Simulation summary

| formula | space group | system | method | remark | result |
|---|---|---|---|---|---|
| wurtzite BeO | P63mc | vacancy of Be, net spin 1 μB at charge -1 and 0 μB at charge -2 | HISS | - | configuration-coordinate difference ΔQ between the q = -1 and q = -2 equilibrium geometries 0.94 amu^½ Å; ΔR$_{max}$ between charge states -1 and -2 0.14 Å |
| amorphous Al2SiO5 | - | reaction Si-O + HCl → Si-Cl + H-O of one molecule with one Si-O bond, at one 1.61 Å bond picked as typical, with the attacked Si bonded to 4 O, and the leaving O to 2 Si at an angle of 144° to the bond | rev-vdW-DF2 on r2SCAN+rVV10 geometries | barely checked against measurements; a learned potential made the glass; other bonds change too; probably about 0.2 eV too low, to judge by coupled cluster on molecules; the search is unsure in glasses with a metal; includes a lasting rearrangement of the glass | energy of the activated complex relative to the free gas and the bare glass 2.22 eV |
| bare InP(110) | - | band of the In-O stretch of O bonded to In and Mo (one mode per cell) at the reacting site after the step MoO2Cl2 → MoO2Cl* + Cl*, 1.5 nm² cell | r2SCAN+rVV10 | the product may have lower forms | mean bond distance of the stretching bonds 2.410 Å; Cartesian spring constant between the bonded atoms along the internuclear axis 0.0 eV/Å²; share of the assigned vibration in the band 64 % |
| c(4×4)β reconstruction of clean AlAs(001) | - | reaction As4(g) → As4* (adsorption of a growth species), cell area 1.28 nm² | r2SCAN+rVV10 | its k-points omit Γ, so the gap may be too wide | E$_{HOMO}$ − E$_{vac}$ of the slab before adsorption -5.33 eV; lowest unoccupied level of the slab before adsorption, relative to vacuum -4.16 eV; HOMO energy of the slab with the adsorbed molecule vs. vacuum -5.31 eV; E$_{LUMO}$ of the slab after adsorption, referenced to the vacuum level -4.15 eV |
| TiN | Fm-3m | ordered alloy with Cl on 1 of 8 N sites, neutral Ti8N7Cl cell of symmetry Fm-3m, in tension along [100], other stresses relaxed | DFT (r2SCAN) | - | volume change at 15% tensile strain 9.9 %; volume change at 17.5% tensile strain 11.6 %; volume change at 20% tensile strain 13.3 %; volume change at 22.5% tensile strain 15.0 % |
| α-Al$_{2}$O$_{3}$ | - | Zn–vacancy complex (Zn$_{Al}$–V$_{O}$), charge 0, spin 1/2, about C1 symmetry, nucleus: Al with 5 O at 1.79 to 1.98 Å, 2.79 Å from the atom with the most spin | hybrid DFT (HSE06) | the isotropic part lacks core polarization | smallest-magnitude principal component of A(²⁷Al) 17.7 MHz; intermediate-magnitude principal value of the ²⁷Al hyperfine tensor 17.8 MHz; aluminum-27 A-tensor principal value with the largest magnitude 32.7 MHz |
| gallium zinc oxide (amorphous, 1 Ga per 2 Zn) | - | Zn atom (bonded to 4 O; 3.46 Å from the defect) at an O vacancy (charge +2; the missing O was bonded to 2 Ga and 2 Zn; nearest metals Zn at 2.1 Å, Ga at 2.5 Å, Ga at 2.6 Å, Ga at 2.6 Å and Zn at 2.7 Å) | DFT (r2SCAN) | not checked against measurements; a learned potential made the glass; without the cell's charged background, about 0.2 eV higher per unit of positive charge; with the core hole its sign may differ | Zn 1s binding energy shift without final-state effects, relative to the Zn average in the defect-free film 0.05 eV; initial-state chemical shift of the Zn 1s XPS binding energy from the same atom's defect-free value -0.18 eV |
| amorphous In-Ga oxide (In:Ga = 2:1) | - | O atom (bonded to 2 In and 1 Ga; 2.51 Å from the defect) at interstitial H (charge +1; as a hydroxyl; nearest metals Ga at 2.4 Å, In at 2.6 Å, Ga at 2.9 Å, In at 2.9 Å and In at 3.1 Å) | LAK on r2SCAN geometries | such values missed their lab check; a learned potential made the glass | C_Q(¹⁷O) 3.90 MHz |
| single Mn adatom on W(110) with both in-plane lattice constants reduced by 3% | - | - | DFT-PBEsol | not checked against measurements | E$_{d}$ (hopping, easiest direction) 0.413 eV |
| bare Mo(110) slab | - | surface Mo atom (bonded to 10 Mo, and to 2 C of the adsorbate; level with the adsorbate-free surface's top heavy atom; one of 2 alike) beside intact adsorbed HfCp(NMe2)3, θ = 0.89 nm⁻² | PBEsol ΔSCF on r2SCAN+rVV10 geometries | its lab check passed, but had no case like this; partly dissociated, with a bond stretched by over 18% | Mo 3d5/2 binding energy (referenced to the Fermi level, calibrated to one measured line) 227.60 eV; Mo 3d5/2 binding energy shift relative to the substrate peak -0.30 eV |
| Si$_{4}$O$_{5}$N$_{2}$/Si(001) stack | - | Si atom (bonded to 1 F at 1.60 Å and 3 Si at 2.32 to 2.34 Å; bonded to the added F; 1.1 Å into the Si from the interface) at a Si dangling bond (backed by three Si, a model of the Pb1 centre) with added F (charge 0; 0.4 Å into the Si from the interface) in a stack | r2SCAN ΔSCF on HSE06 geometries | atoms' shifts narrowly missed their lab check; one small model of the interface; the frozen core made Si's shifts 12% too large in test molecules | defect-induced shift in the Si 2p binding energy of the same atom 1.04 eV |
| the reaction Ru(chd)(CO)3* → Ru(cyclo[CH2CHCHCHCHCH])(CO)3* + H* on Ru(10-15) precovered with 5.9 CO per nm² | - | 1.69 nm² cell, chd: 1,3-cyclohexadiene | rev-vdW-DF2 | this method missed its lab check on clean surfaces' barriers; the barrier may be far too high, as the path may not begin at the reactant's lowest pose; the clean surface was searched harder than the layer; it binds differently on the clean surface; the clean surface's cell may differ in width | change in transition-state energy from the clean surface, with both energies relative to the gas 1.00 eV |
| wurtzite ZnO(0001) capacitor with shorted CoAl(110) electrodes | - | 8 cation planes thick, CsCl-type CoAl strained to fit the film, single domain, planes counted from the interface that the polarization points away from | r2SCAN+rVV10 | not checked against measurements; an interface reacted | mean net Bader charge on the cations of cation layer 7 1.26 e; mean net Bader charge on the cations of cation layer 8 0.92 e |
| WCl$_{5}$ on an otherwise clean Ti(0001) surface | - | coverage 0.84 per nm², reacted: split into WCl4 (on Ti) and Cl (on Ti), 1 W-Cl bond opened | r2SCAN+rVV10 | this method missed its lab check; the slab's magnetism is unchecked; the slab's magnetism is probably much exaggerated; other products may be lower | E$_{ads}$ for reactive adsorption from the gas phase (negative if exothermic) -9.53 eV |
| the reaction SiHOC(CH3)(CHC(CH3)(O))* → SiOC(CH3)(CHC(CH3)(O))* + H* on Rh(100) | - | - | harmonic transition-state theory on r2SCAN+rVV10//rev-vdW-DF2 | the same calculation in rev-vdW-DF2 missed its lab check on barriers; the path may rise further; only an estimate, as no saddle converged | log10 of the rate constant of the forward reaction in s⁻¹ at 200 °C 6.2; log10 of the rate constant of the forward reaction in s⁻¹ at 300 °C 7.5; log10 of the rate constant of the forward reaction in s⁻¹ at 400 °C 8.4; log10 of the site-normalized backward rate constant in s⁻¹ at unit coverages, 300 °C 3.6 |
| amorphous oxide with a metal composition of In:Ga:Zn = 1:1:4 | - | Ga atom (bonded to 4 O; 3.80 Å from the defect) at an O vacancy holding one H (charge -1; as H on metal; the missing O was bonded to 1 In and 2 Zn; nearest metals Zn at 1.6 Å, Zn at 1.8 Å, In at 1.8 Å, In at 2.8 Å and Zn at 2.8 Å) | HSE06 on r2SCAN geometries | such values missed their lab check; a learned potential made the glass; metals trap two of the electrons, and in HSE06 such forms are almost never as stable as charge +1 | ⁷¹Ga quadrupolar coupling constant C_Q 16.0 MHz |
| an O vacancy with added 2 F near the interface of monoclinic HfO2(001) on amorphous SiO2 | - | 0.6 Å into the amorphous SiO2 from interface 1 | TASK | one site in one model; shallow levels aren't counted | stable charge state with the Fermi level at the VBM of monoclinic HfO$_{2}$ 2 e; equilibrium charge state q for E$_{F}$ at the monoclinic HfO$_{2}$ CBM -2 e |
| single Sc_Al defect 1.1 Å beneath the Al-terminated Al$_{3}$Ta(110) surface | - | - | rev-vdW-DF2 | - | height of Sc relative to the top atomic plane of the clean surface -1.15 Å; Sc displacement from the ideal lattice site 0.10 Å; shortest Sc–Al distance 2.81 Å; shortest Sc–Ta distance 2.82 Å; AIM atomic charge q_Sc 1.15 e; maximum host-atom displacement Δr$_{max}$ 0.11 Å |
| shorted parallel-plate capacitor made of (0001)-oriented WZ AlN and (001)-oriented, nickel-terminated NiSi$_{2}$ electrodes | - | 8 cation planes thick, fluorite-type NiSi2 strained to fit the film, abrupt single-domain model, polarized from bottom to top, with one N vacancy in the outermost layer at the bottom interface, one per 75 Å², neutral cell, planes counted from the interface that the polarization points away from | r2SCAN+rVV10 | not checked against measurements; an electrode reconstructed | DOS(E$_{F}$) of cation plane 7 0.0023 per eV per cation; DOS(E$_{F}$) of cation plane 8 0.012 per eV per cation |
| titanium carbide (TiC) | Fm$\bar{3}$m, cubic | Sn solute, chemical-potential range limited by precipitation of the pure elements or by vacancies forming spontaneously, without other compounds as competing phases | PBEsol on r2SCAN geometries | the same calculation in r2SCAN missed its lab check | equilibrium activation energy Q for diffusion via C vacancies in the Ti-rich limit, measured from its lowest-energy site 3.07 eV; equilibrium activation energy Q for diffusion via C vacancies in the C-rich limit, measured from its lowest-energy site 5.08 eV |
| beta-SiC | - | B–vacancy complex (B$_{C}$–V$_{C}$), 3C polytype, charge 0, spin 1/2, about Cs symmetry, nucleus: Si with 3 C at 1.86 to 1.91 Å, 3.19 Å from the atom with the most spin, mean of 2 alike | DD-PBE0 on HSE06 geometries | - | site spin magnetisation (Voronoi-cell integration) 0.145 electrons |
| gaseous GaEt2Cl | - | name: chlorodiethylgallium | binary-encounter-Bethe (BEB) theory on G0W0 levels//ωB97X-D3(BJ) | not checked against measurements | electron energy at which the ionization cross section peaks 72 eV |
| the reaction NiCl2* → NiCl* + Cl* on Al/Ni-terminated NiAl(110) precovered with 5.3 C2H5 per nm² | - | 0.94 nm² cell | r2SCAN+rVV10//rev-vdW-DF2 | the same calculation in rev-vdW-DF2 missed its lab check on clean surfaces' barriers; the layer has a lower arrangement that the search missed; the saddle has no imaginary mode on a rigid slab; counts from the reactant's rearranged layer; the top may be too high, as its layer is in a higher form than the reactant's | transition-state energy relative to the gas-phase reactant -2.34 eV; change in transition-state energy from the clean surface, with both energies relative to the gas 0.22 eV |
| oxidative addition reaction RhCl(CO)$_{2}$ + HF → RhHClF(CO)$_{2}$ in the gas phase | - | - | ωB97M-V//ωB97X-D3(BJ) | - | Eckart κ(T) for the highest transition state at T = 100 °C 1.6; Eckart κ(T) for the highest transition state at T = 200 °C 1.3; Eckart κ(T) for the highest transition state at T = 300 °C 1.2; Eckart κ(T) for the highest transition state at T = 400 °C 1.2 |